1. β-Si3N4 (P63/m), C on N's site next to C on Si's site, charge -3, on the N site with 3 Si at 1.73 to 1.74 Å: DFT (r2SCAN) (remark: such values missed their lab check) N 1s E_B(defective) − E_B(pristine) in the initial-state picture for an atom 1.8 Å from the defect centre -0.78 eV, N 1s E_B(defective) − E_B(pristine) in the initial-state picture for an atom 2.5 Å from the defect centre -3.77 eV, N 1s E_B(defective) − E_B(pristine) in the initial-state picture for an atom 2.7 Å from the defect centre -2.91 eV, N 1s E_B(defective) − E_B(pristine) in the initial-state picture for an atom 2.9 Å from the defect centre -1.58 eV, N 1s E_B(defective) − E_B(pristine) in the initial-state picture for an atom 3.1 Å from the defect centre -1.10 eV, N 1s E_B(defective) − E_B(pristine) in the initial-state picture for an atom 3.3 Å from the defect centre -1.59 eV
2. wurtzite AlN (P63mc), O on N's site next to O on N's site, charge -2: DFT (r2SCAN) (remark: such values missed their lab check) N 1s E_B(defective) − E_B(pristine) in the initial-state picture for an atom 2.7 Å from the defect centre -1.70 eV, N 1s E_B(defective) − E_B(pristine) in the initial-state picture for an atom 2.9 Å from the defect centre -1.17 eV, initial-state N 1s BE shift vs. pristine bulk (one atom at 3.3 Å from the defect center, lower-valued of 2 distinct environments there) -0.88 eV, initial-state chemical shift of the nitrogen 1s binding energy, referenced to the perfect lattice, for the atom with the higher value of 2 distinct kinds lying 3.3 Å from the centre of the defect -0.76 eV, N 1s E_B(defective) − E_B(pristine) in the initial-state picture for an atom 3.8 Å from the defect centre -0.99 eV, N 1s E_B(defective) − E_B(pristine) in the initial-state picture for an atom 4.1 Å from the defect centre -0.78 eV